crystal; space group; system; functional; result
TaN; P-62m, hexagonal; Fe dopant on a N site; r2SCAN; "q_Bader(Fe) -0.92 e; atomic magnetic moment of iron 0 μB; relaxation volume 9.5 Å3; d_min(Fe-Ta) 2.10 angstrom; d_min(Fe-N) 2.14 angstrom"
TaC; Fm-3m; Fe migration by the vacancy mechanism, on Ta's site, paired with a vacancy of Ta; r2SCAN; "Q_Bader(Fe), lowest-energy state 1.15 e; magnetic moment of Fe in the lowest-energy state 3.23 μB; defect relaxation volume in the ground state -4.0 Å3; shortest Fe-C distance in the lowest-energy state 2.20 angstrom"
V2N; P-31m; Fe on N's site, the lowest of the inequivalent sites; r2SCAN; "q_Bader(Fe) -1.27 e; atomic magnetic moment of iron 0 μB; relaxation volume 8.7 Å3; d_min(Fe-V) 2.04 angstrom"
RhSi; Pnma; Fe migration by the interstitial mechanism, axes b < a < c; r2SCAN; "Q_Bader(Fe), lowest-energy state -0.45 e; magnetic moment of Fe in the lowest-energy state 2.00 μB; defect relaxation volume in the ground state 14.5 Å3; shortest Fe-Si distance in the lowest-energy state 2.14 angstrom; shortest Fe-Rh distance in the lowest-energy state 2.45 angstrom"
ZrN; Fm-3m, cubic; Fe replacing Zr at the metal-centered coherent twin boundary (cations on the twin plane), (111),; r2SCAN; "iron Bader net charge at the nearest site to the fault plane 0.88 e; d_min(Fe–X) at the site nearest the fault plane, X = any neighboring atom 2.367 angstrom; Bader charge of Fe far from the fault 1.06 e; shortest bond length of Fe in the bulk-like region away from the fault 2.29 angstrom; relaxation volume at a bulk-like site far from the fault plane -3.3 Å3"
Ta2N; P-31m, trigonal; Fe dopant on a N site, the lowest of the inequivalent sites; r2SCAN; "q_Bader(Fe) -1.61 e; atomic magnetic moment of iron 0.59 μB; relaxation volume 12.1 Å3; d_min(Fe-Ta) 2.32 angstrom"
Re; P6_3/mmc, hexagonal; Fe diffusion via vacancies, on Re's site, paired with a vacancy of Re; r2SCAN; "q_Bader(Fe) at the transition state 0.19 e; Fe magnetic moment at the saddle point 2.21 μB; relaxation volume ΔV_rel at the transition state -6.4 Å3; nearest iron-rhenium distance at the transition state 2.51 angstrom"